Within r2SCAN meta-GGA, a Ga vacancy near the interface of Si3N4 on the polar faces of Al0.25Ga0.75N (d = 3.9 Å from interface 2 into Al0.25Ga0.75N, (000-1) N-face of Al0.25Ga0.75N abutting Si3N4, NN: 4 N) (remark: one site in one model; the same calculation in HSE06 missed its lab check) is found to have a +1/0 trap level above the Al0.25Ga0.75N valence band edge of 0.61 eV.